Simulation summary

| Crystal | Space group | System | Functional | Remark | Result |
|---|---|---|---|---|---|
| RbSnInBr6 (rubidium tin indium bromide) | #149 | - | HISS | - | G_H 3.29 GPa; Young's modulus (Voigt–Reuss–Hill average) 9.01 GPa; elastic stiffness constant C11 21.61 GPa; elastic stiffness constant C12 16.65 GPa; elastic stiffness constant C13 7.89 GPa; elastic stiffness constant C33 9.98 GPa |
| TiPdSi (titanium palladium silicide) | #216 | - | PBEsol | - | G_H 62.61 GPa; Young's modulus (Voigt–Reuss–Hill average) 166.2 GPa; elastic stiffness constant C11 212.0 GPa; elastic stiffness constant C12 134.0 GPa; elastic stiffness constant C44 86.01 GPa |
| Ni10SnSb (nickel tin antimonide) | #12 | - | PET-OMat-S (machine-learned potential) | - | G_H 64.71 GPa; Young's modulus (Voigt–Reuss–Hill average) 173.2 GPa; largest normal-mode wavenumber at the simulation cell's Brillouin-zone center 278.1 cm-1; formation energy referenced to the Cmmm phases of Ni5Sb and Ni5Sn -0.928 meV per atom; VRH Poisson's ratio 0.338; aggregate compressional wave velocity V_P 5.301 km s⁻¹ |
| In2Ga3AlP6 (indium gallium aluminum phosphide) | #115 | - | PET-MAD-S 1.6 (machine-learned potential) | - | G_H 42.37 GPa; Young's modulus (Voigt–Reuss–Hill average) 106.8 GPa; elastic stiffness constant C11 138.7 GPa; elastic stiffness constant C12 27.45 GPa; elastic stiffness constant C13 55.69 GPa; elastic stiffness constant C33 114.5 GPa |
| Rb6Te2SeS | #143 | - | PET-MAD-S 1.6 (machine-learned potential) | - | G_H 8.88 GPa; Young's modulus (Voigt–Reuss–Hill average) 22.33 GPa; elastic stiffness constant C11 26.32 GPa; elastic stiffness constant C12 10.30 GPa; elastic stiffness constant C13 9.76 GPa; elastic stiffness constant C33 25.92 GPa |
| CaMg2Sb2 (calcium magnesium antimonide) | #164 | P = 8 GPa | PET-OMAD-S (machine-learned potential) | - | G_H 35.35 GPa; Young's modulus (Voigt–Reuss–Hill average) 91.34 GPa; elastic stiffness constant C11 122.9 GPa; elastic stiffness constant C12 56.21 GPa; elastic stiffness constant C13 50.88 GPa; elastic stiffness constant C33 101.3 GPa |
| CsRbBr2F2 | #107 | - | PBEsol | - | G_H 7.62 GPa; Young's modulus (Voigt–Reuss–Hill average) 20.32 GPa; elastic stiffness constant C11 27.42 GPa; elastic stiffness constant C12 12.73 GPa; elastic stiffness constant C13 12.97 GPa |
| YFeAl2 | Cmcm | - | PET-OMat-S (machine-learned potential) | - | G_H 38.27 GPa; Young's modulus (Voigt–Reuss–Hill average) 99.53 GPa; VRH Poisson's ratio 0.300; aggregate compressional wave velocity V_P 5.384 km s⁻¹; speed of sound (shear waves, polycrystal) 2.877 km s⁻¹; Debye temperature from elastic constants 366.2 K |
| Sr5MgN2Sb2 | #139 | - | PBEsol | - | G_H 43.22 GPa; Young's modulus (Voigt–Reuss–Hill average) 102.3 GPa; largest normal-mode wavenumber at the simulation cell's Brillouin-zone center 421.9 cm-1; VRH Poisson's ratio 0.184; aggregate compressional wave velocity V_P 4.806 km s⁻¹; speed of sound (shear waves, polycrystal) 2.991 km s⁻¹ |
| ilmenite-type CuVO3 | R-3 | - | PBEsol | - | G_H 41.19 GPa; Young's modulus (Voigt–Reuss–Hill average) 114.6 GPa; elastic stiffness constant C11 301.6 GPa; elastic stiffness constant C12 160.3 GPa; elastic stiffness constant C13 116.7 GPa |
| NbSi4C5 | P3m1 | - | MACE-MPA-0 (machine-learned potential) | doubtful: the cell is unstable against strain in DFT | G_H 104.0 GPa; Young's modulus (Voigt–Reuss–Hill average) 265.0 GPa; elastic stiffness constant C11 360.3 GPa; elastic stiffness constant C12 121.6 GPa; elastic stiffness constant C13 103.7 GPa; elastic stiffness constant C33 378.1 GPa |
| SrCdO2 | R-3m | - | PBEsol | - | G_H 41.34 GPa; Young's modulus (Voigt–Reuss–Hill average) 110.7 GPa; elastic stiffness constant C11 180.6 GPa; elastic stiffness constant C12 96.18 GPa; elastic stiffness constant C13 77.73 GPa |